[WC] CsMnVCl6 [P312, No. 149] (remark: doubtful: it includes the strain energy of another functional's geometry): formation energy = -1.53 eV per atom